Calculated properties

Task: estimate the DFT-LDA result for a parallel bilayer of CdI2-type ZnBr2 on ZrSe2 sliding from AbC AbC to AbC BcA stacking (sites lettered from the bottom, anions in capitals, strained to a common lattice) (remark: not checked against measurements).
Answer: in-plane lattice parameter a 3.685 Å

Q: What does BEEF-vdW on rescaled rev-vdW-DF2 geometries give for F out-diffusion at Al-terminated RuAl(100) (F coverage 9.8 atoms/nm² (7 per cell), most weakly bound atom moving from its most stable subsurface site (depth ≤ 2.15 Å) to its most stable surface site, the rest staying adsorbed) (remark: not checked against measurements; the saddle leads to a state with another adatom moved; not the effective barrier, as the route passes a lower minimum that would trap the atom)?
A: The E$_{TS}$ − E$_{IS}$ without zero-point energy is 0.02 eV.

Q: What does HSE06 on r²SCAN geometries give for a Zn atom (bonded to 4 O; 3.93 Å from the defect) at an O vacancy (charge 0; the missing O was bonded to 1 Ga and 2 Zn; nearest metals Ga at 1.4 Å, Zn at 1.5 Å, Zn at 1.8 Å, Ga at 3.3 Å and Ga at 3.4 Å) in a-Ga-Zn-O (cation ratio Ga:Zn = 1:1) (remark: such values missed their lab check; a learned potential made the glass; the sign means little, as η is near 1)?
A: The ⁶⁷Zn quadrupole coupling C_Q (eQV_zz/h) is -8.1 MHz.

Q: What does hybrid DFT (HSE06) give for a Hg-for-Ti substitution (HgTi) in rutile titanium dioxide (P4$_2$/mnm, no. 136) (M$_{tot}$ = 1 μ_B at q = +1, M$_{tot}$ = 0 μ_B at q = 0) (remark: one charge is never the lowest (negative U); depends on the cell's size; such energies were too low in their lab check)?
A: The photon energy of vertical emission on electron capture at charge +1, if radiative is 1.61 eV and the optical ionization energy (vertical) for electron detrapping from charge 0 is 3.41 eV.

Task: estimate the DD-RSH-CAM result for a Mo-for-Ga substitution (MoGa) in luzonite Ga$_{0.75}$Al$_{0.25}$As (P$\bar{4}$3m, no. 215) (ordered alloy).
Answer: free-to-bound emission linewidth at room temperature (electron capture in charge state +1) 0.25 eV

Q: What does hybrid DFT (HSE06) give for the O-Cd pair (OP–CdGa) in 3C-gallium phosphide (charge -1, spin 1/2, about C3v symmetry, nucleus: Ga with 4 P at 2.36 to 2.37 Å, 7.9 Å from the atom with the most spin, mean of 6 alike) (remark: this charge is never the stable one; probably depends on the cell's size; rough, as it's sensitive to the k-mesh; the isotropic part lacks core polarization)?
A: The gallium-69 hyperfine parameter along the principal axis of weakest coupling is 39.1 MHz, the ⁶⁹Ga A-tensor eigenvalue of intermediate magnitude is 39.6 MHz and the largest-magnitude principal value of the ⁶⁹Ga hyperfine tensor is 41.9 MHz.

Q: What does RPBE on rescaled rev-vdW-DF2 geometries give for Ni-for-Si substitution at one site in the top plane of the Si-terminated C49-TiSi$_2$(021) surface (a < c < b setting, Ni displaced off-site) (remark: the same calculation in rev-vdW-DF2 missed its lab check on pure metals; the real surface would probably be partly covered by its own adatoms; reference state: not fully relaxed)?
A: The E$_{segr}$ from a like site at 5.4 Å depth to this site (negative if exothermic) is -0.05 eV.

Q: What does r²SCAN+rVV10//rev-vdW-DF2 give for CH$_3$OH* → CH$_3$* + OH* on CO-precovered Ru(10$\bar{1}$5) (8.9 CO/nm²) (lateral cell area: 1.35 nm²) (remark: not checked against measurements; the layer rearranges into a higher form than its reference, and a lower one may exist; the search may have missed a lower arrangement of the layer)?
A: The reaction energy with each species adsorbed separately is -0.76 eV.

Task: estimate the HISS result for an O vacancy with added 2 H near the interface of amorphous Al2O3 on amorphous SiO2 (1.7 Å into the amorphous SiO2 from interface 1) (remark: one site in one model; not checked against measurements).
Answer: DFT reaction energy of passivation against H$_2$ molecules, E$_F$ at mid-gap in amorphous Al$_2$O$_3$ (negative values exothermic) -1.45 eV

Task: estimate the optB88-vdW//rev-vdW-DF2 result for the CNH$_2$* → NH$_2$* + C* step on the mixed Mo/Si-terminated (110) surface of tetragonal MoSi$_2$ (remark: the same calculation in rev-vdW-DF2 missed its lab check).
Answer: transition-state energy relative to the adsorbed reactant 1.21 eV

Task: estimate the LAK on r²SCAN geometries result for an O atom (bonded to 1 Ga and 3 Zn; 2.58 Å from the defect) at interstitial H (charge -1; as H on metal; nearest metals Zn at 1.7 Å, Zn at 1.9 Å, Zn at 2.0 Å, Zn at 3.1 Å and Zn at 3.4 Å) in amorphous phase of In-Ga-Zn-O with 1:3:6 cation stoichiometry (remark: such values missed their lab check; a learned potential made the glass; usually not the lowest form at this charge; includes a lasting rearrangement of the glass).
Answer: ¹⁷O QCC (C_Q) 2.90 MHz

Q: What does r²SCAN+rVV10 give for the etch step Br2(g) → Br (on a further Si) + Br (on a further Si), with the surface's Si-Si parted, and Si-H formed (the first reaction of Br2 near the Si-Si back bond of (*Si)SiBr3; once the site has reacted with 2 HBr) on H-terminated Si(100)-(2×1) (one H per dimer atom) (1.18 nm² slab model) (remark: so low a frequency is only rough)?
A: The lower limit of the transition-state imaginary vibrational frequency is 40 cm^-1.

Q: What does DFT (r2SCAN) give for Cl at a vacancy trap on the Ti sublattice of hexagonal pentatitanium trisilicide (P6$_3$/mcm, no. 193) (lowest-energy Ti site) (remark: not checked against measurements; includes the vacancy's move to another kind of site; a site further from the vacancy may bind it more)?
A: The log₁₀ c$_v$ for 50% Cl trapping at 100 °C (c$_v$ in vacancies per host atom) is -1.9, the log₁₀ c$_v$ for 50% Cl trapping at 400 °C (c$_v$ in vacancies per host atom) is -1.7 and the log₁₀ c$_v$ for 50% Cl trapping at 800 °C (c$_v$ in vacancies per host atom) is -1.7.

Task: estimate the DFT-LDA result for the tetragonal polymorph of ZrO$_2$ (P42/nmc) with titanium replacing 12.5% of the host cations (epitaxially strained to the (001) plane of the polar phase at 0% biaxial strain, in its own lowest-energy orientation, single Zr$_{28}$Ti$_4$O$_{64}$ SQS) (remark: the same calculation in r2SCAN+rVV10 missed its lab check).
Answer: energy difference from the polar Pca2_1 film, E − E$_{film}$(Pca2_1) 10.3 meV per formula unit

Task: estimate the ωB97M-V/SMD//B3LYP-D4 result for transition state 3 in the aqueous-phase Ta–O scission of the Ta$_2$O$_5$ model cluster TaO(OH)$_2$-OTaO(OH)$_2$ by H$_3$PO$_4$ (1 further explicit water, etchant at 1 mol/L, a path on which the metal first binds the new group; at this point: Ta-O breaks).
Answer: Ta-O WBO (bond to leaving group) 0.05, intrinsic atomic orbital partial charge on the central tantalum atom 2.04 e and q$_{IAO}$(leaving O) -0.79 e

Q: What does DLPNO-CCSD(T)/CBS//B3LYP-D4 plus ωB97M-V/SMD solvation give for the aqueous cleavage of the In-As bond of In(OH)2(H2O)-AsH2 (a cluster model of InAs) by water (no further explicit waters, etchant at 1 mol/L, hydrolysis) (remark: this method missed its lab check; the metal has fewer neighbors than in many solids, so may react far more easily than its film; the metal may hold too few waters; ωB97M-V's barriers on metals are below measured ones)?
A: The overall free-energy barrier ΔG‡ (25 °C, largest climb from the reactants or any earlier minimum) is 124.9 kJ mol⁻¹ and the log10 of the pseudo-first-order Eyring rate constant per bond in s⁻¹ at 25 °C in pure water is -9.1.

Task: estimate the DFT (r2SCAN) result for a Zn atom (with a share of the trapped electrons; neighbours O at 1.93 and 1.96 Å; H at 2.05 Å; nearest metal Zn at 2.35 Å; 1.82 Å from the defect) at an O vacancy with one H 2.6 Å away (charge -1; as H on metal; the missing O was bonded to 1 Ga and 2 Zn; the metals nearest to the vacant site are Zn at 1.4 Å, Zn at 1.5 Å, Zn at 1.8 Å, Ga at 2.5 Å and Zn at 2.9 Å) in a-Ga-Zn-O (cation ratio Ga:Zn = 1:5) (remark: a learned potential made the glass; it may ionize in a larger cell; metals trap two of the electrons, and in HSE06 such forms are almost never as stable as charge +1).
Answer: number of s electrons gained within the atom's sphere on introducing the defect 0.12

Q: What does ωB97M-V//ωB97X-D3(BJ) give for the gas-phase protolysis BI2CH3 + HI → BI3 + CH4 (remark: this method missed its lab check on activation energies)?
A: The activation enthalpy ΔH‡ at 298 K for the singlet pathway from isolated reactants is 117.4 kJ mol⁻¹.

Task: estimate the rev-vdW-DF2//r²SCAN+rVV10 result for Zr(NEtMe)4 adsorbed on hydroxylated bixbyite In2O3(111), with 3.4 bridging OH per nm² (intact molecule, surface coverage 0.56 nm^-2) (remark: not checked against measurements; at best metastable, as a reacted form is lower in r2SCAN+rVV10; a bond of the surface opens).
Answer: E$_{slab}$+ads − E$_{slab}$ − E$_{ads}$,free -1.37 eV

Task: estimate the PBEsol ΔSCF on r²SCAN+rVV10 geometries result for a surface O atom (bonded to W of the adsorbate; 2.3 Å above the adsorbate-free surface's top heavy atom) beside the adsorbed product of the step WF5* → WF4* + F* (earlier: WF6 dissociates at its bond to F) on bare monoclinic ZrO2(-111) (coverage 0.75 per nm²) (remark: its lab check passed, but had no case like this; the product may have lower forms).
Answer: O 1s core ionization energy (relative to the vacuum level of the surface with no adsorbate, calibrated using one experimental peak) 536.64 eV and O 1s binding energy shift relative to the substrate peak 1.30 eV

Q: What does DFT (r2SCAN) give for an O atom (bonded to 2 In and 2 Zn; 2.96 Å from the defect) at an O vacancy holding one H (charge +1; as H on metal; the missing O was bonded to 1 In and 3 Zn; nearest metals Zn at 1.7 Å, Zn at 2.0 Å, Zn at 2.3 Å, In at 2.8 Å and In at 3.1 Å) in a-In-Zn-O (cation ratio In:Zn = 1:2) (remark: such values missed their lab check; a learned potential made the glass; includes a lasting rearrangement of the glass)?
A: The ¹⁷O QCC (C_Q) is -3.41 MHz and the electric-field-gradient (EFG) asymmetry η is 0.51.

Q: What does r²SCAN+rVV10 give for monolayer ZrOF$_2$ in the NbOI$_2$ structure (polar initial guess, then relaxed) (remark: it has no polar well; another form is lower than the polar one)?
A: The lattice parameter along the M–O–M chain direction is 3.953 Å, the halogen-bridged-axis lattice constant is 6.728 Å and the metal-metal distance alternation across the halogen bridges, long minus short is 0.000 Å.

Task: estimate the DFT (r2SCAN) result for an extra Co atom in amorphous HfAl2O5 (charge 0, mean over cells' lowest sites) (remark: a learned potential made the glass).
Answer: Bader charge on the Co atom 0.36 e and total magnetic moment 1 μB

Q: What does DD-RSH-CAM give for a Nb-for-Zn substitution (NbZn) in sphalerite zinc selenide?
A: The zero-phonon line for electron capture in charge state +2 is 2.48 eV, the Franck-Condon shift d$_{FC}$ for capture of an electron by a center of charge +2 is 0.33 eV, the ⟨ħω⟩ (e⁻ capture, initial q = +2) is 26 meV, the lower bound on the electron–phonon coupling strength (Huang–Rhys S) for electron capture at defect charge +2 is 12.8, the classical barrier for nonradiative electron capture in the +2 charge state is 3.50 eV and the vertical emission energy for radiative electron capture by the +2 state is 2.15 eV.

Q: What does DFT (r2SCAN) give for the recoil ejection of H from the surface of 4H-SiC(0001), with one OH on each top Si atom (T = 0 K, cell area A = 0.98 nm², outward recoil ⊥ surface, outermost H bound to 1 surface O)?
A: The pre-recoil H–O bond distance between the kicked species and the surface is 0.97 Å, the q$_{Bader}$ of the kicked H (before the kick) is 0.67 e and the avg. Bader charge (bonded O neighbors, pre-kick) is -1.47 e.

Q: What does r²SCAN + transition-state theory with a kT/h prefactor give for oxygen vacancy (V_O) close to the interface between amorphous Hf$_{0.5}$Zr$_{0.5}$O$_2$ and amorphous SiO$_2$ (1.9 Å into the amorphous Hf0.5Zr0.5O2 from interface 1, total charge +1, reaction: H in the O vacancy → the vacancy + H on a nearby anion) (remark: one path at one site in one model; not checked against measurements)?
A: The log10 of the forward rate constant (s⁻¹) from the ZPE-corrected barrier at 125 °C is -22.1 and the log10 of the forward rate constant (s⁻¹) from the ZPE-corrected barrier at 400 °C is -7.6.

Task: estimate the LAK on r²SCAN geometries result for substitutionally S-doped InAlP$_2$ (P-4m2, 1.56% of P sites, 3.4×10²⁰ cm⁻³) (ordered alloy, neutral dopants in a periodic supercell, undoped r2SCAN lattice parameters, without SOC) (remark: not checked against measurements).
Answer: change in VBM energy due to doping, with the host atom cores as reference -0.023 eV, spectral weight P$_{Km}$(k) of the valence band edge state 98 %, sulfur character of the valence band edge 0.3 %, shift of the conduction band minimum on doping, referenced to the host atomic cores -0.040 eV, conduction-band-edge spectral weight after doping 87 % and sulfur character of the conduction band edge 3.0 %

Q: What does LAK on r²SCAN geometries give for an O atom (bonded to 3 In and 1 Ga; 3.92 Å from the defect) at interstitial H (charge -1; as H on metal; nearest metals In at 2.0 Å, In at 2.0 Å, Ga at 3.0 Å, Ga at 3.2 Å and In at 3.5 Å) in amorphous In-Ga oxide (In:Ga = 2:1) (remark: such values missed their lab check; a learned potential made the glass; usually not the lowest form at this charge; includes a lasting rearrangement of the glass)?
A: The ¹⁷O QCC (C_Q) is 2.20 MHz.

Q: What does DFT (r2SCAN) give for the P-4m2 phase of InAlP$_2$ with germanium substituted for 6.25% of its aluminum atoms (6.8×10²⁰ dopants per cm³) (ordered alloy, neutral dopants in a periodic supercell, undoped r2SCAN lattice parameters, without SOC) (remark: not checked against measurements)?
A: The E$_c$(0.21 of Γ→Z) − E$_{CBM}$ in the undoped host is 0.134 eV, the doped-minus-undoped energy of the conduction valley at 0.21 of the way from Γ to Z relative to the conduction band edge is -0.020 eV, the E$_R$ − E$_c$ in the undoped host is 0.267 eV and the doping-induced change in the R conduction-valley energy relative to the CBM is 0.010 eV.

Task: estimate the HSE06 on r²SCAN geometries result for an In atom (bonded to 6 O; 2.77 Å from the defect) at interstitial H (charge +1; as a hydroxyl; nearest metals Zn at 2.5 Å, In at 2.7 Å, Zn at 2.7 Å, In at 2.8 Å and Ga at 3.1 Å) in amorphous In-Ga-Zn oxide (In:Ga:Zn = 2:3:1) (remark: such values missed their lab check, which had only other elements; a learned potential made the glass; includes a lasting rearrangement of the glass).
Answer: indium-115 quadrupolar coupling C_Q 198 MHz

Task: estimate the hybrid DFT (HSE06) result for Ni on Ge's site in α-quartz GeO2 (P3121) (remark: this charge state isn't settled).
Answer: shortest Ni–O bond length, q = -2 1.91 Å and off-center displacement of Ni (charge state -2) 0.22 Å

Q: What does r²SCAN+rVV10 on r²SCAN geometries give for brittle cleavage along a (100) sheet of S solutes occupying Mo lattice sites in cubic molybdenum (Im$\bar{3}$m, no. 229) (S areal density 2.52 nm⁻², i.e. 1 per 4 in-plane primitive cells, uncharged cell, interlayer spacing 1.58 Å at the cut) (remark: not checked against measurements; r2SCAN probably overstates the clean faces' magnetism)?
A: The change in rigid work of separation per S atom relative to the pure crystal is -3.04 eV, the critical stress σ$_c$ for rigid cleavage, estimated at the r²SCAN peak-stress opening is 39.2 GPa and the relative change in cohesive strength vs. the pure crystal (estimated at the r2SCAN peak-stress separation) is -12.2 %.